* N on O's site near the interface of Al2O3 on Al0.25Ga0.75N(0001), 1.0 Å into the amorphous Al2O3 from interface 1, the Ga face, (0001), of Al0.25Ga0.75N against Al2O3, at a site bonded to 2 Al + 1 Ga: HSE06 hybrid DFT (remark: one site in one model; a metastable level; includes a wider rearrangement of the stack; not converged with the cell's size; this method missed its lab check) Et − Ev (+2/+1), Al0.25Ga0.75N 1.50 eV, Ec − E(+2/+1), Al0.25Ga0.75N 2.21 eV, +2/+1 trap level above the valence band edge of amorphous Al2O3 1.81 eV, (+2/+1) charge transition level below the CBM of amorphous Al2O3 3.62 eV
* N vacancy in the near-interface region of SiO2 on polar-face Al0.25Ga0.75N, interface 2: N-polar Al0.25Ga0.75N(000-1) against SiO2, site 5.8 Å into Al0.25Ga0.75N with 2 Al and 2 Ga neighbours: TASK (remark: one site in one model; includes a wider rearrangement of the stack; not converged with the cell's size; an unsure charge correction; the same calculation in HSE06 missed its lab check) Et − Ev (+3/+1), Al0.25Ga0.75N 0.34 eV
* interstitial H near the interface of Si3N4 on the polar faces of Al0.25Ga0.75N, 2.0 Å into the amorphous Si3N4 from interface 2, the N face, (000-1), of Al0.25Ga0.75N against Si3N4, bonded to 1 N at charge +1, bonded to 1 N at charge -1: r2SCAN meta-GGA (remark: one site in one model; a metastable level in HSE06; includes a wider rearrangement of the stack; the defect moves or rebonds away from this site; the H stays a proton, with its electrons on the stack's own atoms; not converged with the cell's size; the same calculation in HSE06 missed its lab check) Et − Ev (0/-1), Al0.25Ga0.75N 0.76 eV